Calculated properties

Rh_5/ML-MoTe₂ (ML = monolayer), lowest-energy geometry found, no chemical reaction with the support | PBEsol (remark: the same calculation in r2SCAN+rVV10 missed its lab check; rests on an intact structure that is metastable against reacting with the surface) | energy required to break up into separate 3- and 2-atom clusters on the surface: 0.71 eV
CCN on Ru(0001) | rev-vdW-DF2 | net QTAIM charge on the adsorbate: -0.68 e | work function shift on adsorption at 1 adsorbate per 1.02 nm²: 0.90 eV | largest harmonic frequency of the adsorbed species: 2135 cm^-1
the reaction CH3O* → CH3* + O* on Al/Rh-terminated RhAl(110) | rev-vdW-DF2 (remark: this method missed its lab check) | E_a from the adsorbed reactant: 1.32 eV
am-In₂O₃, O atom (of a hydroxyl; neighbours In at 2.16 Å (which has 5 O), In at 2.43 Å (6 O), In at 2.44 Å (6 O); H at 0.978 Å; 0.98 Å from the defect) at interstitial H (charge -1; as a hydroxyl; nearest metals In at 2.7 Å, In at 2.7 Å, In at 2.8 Å, In at 3.0 Å and In at 3.1 Å) | LAK ΔSCF on r2SCAN geometries (remark: a learned potential made the glass; it may ionize in a larger cell; metals trap two of the electrons, and in HSE06 such forms are almost never as stable as charge +1; without the cell's charged background, about 0.2 eV higher per unit of positive charge) | O 1s core-level shift (CLS) from the mean O binding energy in the pristine film: 1.15 eV